Computed values

compound, space group, case, method, remark, result, experiment
GaP, R-3m, "(0001) surface, 12.7 Å film", PBEsol+D3, -, work function Φ 4.3 eV, GaP (F-43m): work function 4.7 eV
Ti5Co4Al, #123, -, DFT (r2SCAN), doubtful: it relaxed to a cell whose proportions differ from the given one's by over 8%, density of states N(E) averaged over approximately E_F ± 0.2 eV 0.537 states/eV per atom; degree of spin polarisation around E_F 62.03 %; Voigt–Reuss–Hill shear modulus 80.45 GPa; modulus of elasticity (Hill average) 204.6 GPa; single-crystal elastic constant C11 244.5 GPa; single-crystal elastic constant C12 92.52 GPa, -
In9GaSn2, #47, -, mBEEF, -, calculated E_g 0.0 eV, -
Ti4AuInC2(11-20) slab, #187, 7.7 Å thick film, WC, -, work function Φ 3.2 eV, -
V4FeS4, #87, -, MACE-MPA-0 (machine-learned potential), -, K_0 128 GPa, -
Zr2TiNbN4(110) slab, #99, 6.7 Å thick film, DFT (PBEsol), -, work function Φ 2.6 eV, -
Cd2Hg2ZnS5, #119, -, r2SCAN-L, -, conduction-band effective mass 0.10 m_e, -
Sc5SbTe5, #2, "V_Te⁰ defect (site 2 of 3), 33-site supercell", rMS-RPBEl, -, density of states N(E) averaged over approximately E_F ± 0.4 eV 0.452 states/eV per atom, -
La2PbI2, #166, "I_Pb⁰ defect, 35-site supercell", HSE06+D3(BJ), -, calculated maximum gap around the Fermi energy 0.594 eV; calculated energy gap between occupied and unoccupied states 0.000 eV, -
Sr2Pd2Au2As2BiSb, #74, -, HSEsol, -, volume per atom 23 Å3/atom, -
LaPdSn2(100) slab, #63, 6.7 Å thick film, HISS, -, calculated E_g 0.0 eV, -
BaGa2Si2, #63, -, r2SCAN+SOC, -, density of states N(E) averaged over approximately E_F ± 0.2 eV 0.132 states/eV per atom, -
HfZrSi4C6, #8, -, GLLB-SC, -, conduction-band effective mass 0.35 m_e, -
FePdNi(100) slab, #107, 6.5 Å thick film, hybrid DFT (HSE06), doubtful: it includes the strain energy of another functional's geometry, E_surf 1.7 J/m², -
Ti6CoCu5, Cmm2, -, DFT (PBEsol), -, calculated E_g 0.0 eV, -
HfTi4MoN6, #12, -, DFT (r2SCAN), -, density of states N(E) averaged over approximately E_F ± 0.4 eV 0.397 states/eV per atom, -
Cs3Au2I, P4/mmm, "Zn substituting for Au, 25% Zn", DFT (r2SCAN), -, lattice parameter a 4.592 Å; c lattice constant 12.72 Å; mean dopant-site bond length (CN = 14) 4.092 Å; volume change per atom 4.865 %, -
AgCuTl2Cl6, #139, "Pb_Tl defect, on 1 of 8 sublattice sites", rMS-RPBEl, -, density of states N(E) averaged over approximately E_F ± 0.4 eV 0.256 states/eV per atom, -
BaMgF4, Cmcm, "(010) surface, 7.2 Å film", DFT (PBEsol), -, ionization energy 8.3 eV, -
Sc4InAl2N7, #8, "V_N⁰ defect (site 3 of 7), 42-atom host supercell, chemical potentials taken from the elemental phases", OFR2, doubtful: it includes the strain energy of another functional's geometry, energy of formation 4.3 eV, -
Ba2CaLaTe4, #10, -, PBEsol+D3(BJ), -, density of states N(E) averaged over approximately E_F ± 0.4 eV 0.364 states/eV per atom, -
Hägg carbide (Fe5C2), -, "(001)-oriented surface, 9.7 Å thick film", DFT (r2SCAN), -, density of states N(E) averaged over approximately E_F ± 0.2 eV 0.484 states/eV per atom; degree of spin polarisation around E_F -33.34 %; maximum local spin moment 2.926 Bohr magnetons, -
Y2NiZn, -, "(110) film, about 10 Å thick", DFT (PBEsol), -, lattice parameter a 4.833 Å; lattice parameter b 6.892 Å; mean NN distance 2.750 Å; vertical distance between the top and bottom atoms 7.380 Å, -
Hf5TiC6, P4/mmm, "neutral Hf vacancy (site 3 of 3), 48-atom cell, from the pure elements", r2SCAN+rVV10, -, energy of formation 9.9 eV, -
Al6P5Sb, #156, "Si_P defect (site 5 of 5), on 1 of 15 sublattice sites", WC, doubtful: it includes the strain energy of another functional's geometry, ΔE_sub 1.7 eV, -
FrAgF5, #12, "Cu_i⁰ defect, 28-site supercell", HISS, -, density of states N(E) averaged over approximately E_F ± 0.4 eV 0.122 states/eV per atom, -
LaScPd2Ga2, -, "thin film exposing the (10-10) face, approximately 12 Å thick, with Al on the outermost Ga sites", DFT (PBEsol), -, mean NN distance 2.667 Å; vertical distance between the top and bottom atoms 10.34 Å; distance from a substituent to the closest unsubstituted atom of the slab 2.458 Å, -
KHO, P21/c, "neutral O vacancy, 24-atom cell", hybrid DFT (HSE06), -, "avg. 1NN radial relaxation around the defect (+ outward, − inward) -0.952 Å; maximum host-atom displacement Δr_max 0.958 Å", -
V4Ru4Ni5(101) slab, #87, 10.4 Å thick film, DFT (r2SCAN), -, density of states N(E) averaged over approximately E_F ± 0.2 eV 0.853 states/eV per atom, -
TaPd, #129, "Sc_Ta defect, on 1 of 16 sublattice sites", MS1, doubtful: it includes the strain energy of another functional's geometry, ΔE_sub -0.7 eV, -
BaCrO4, Pnma, "(100) surface, 4.5 Å film", DFT (r2SCAN), -, ionization energy 7.0 eV, -
ScTiIr, Pnma, "(001) surface, 7.7 Å film", r2SCAN+SOC, -, calculated E_g 0.0 eV, -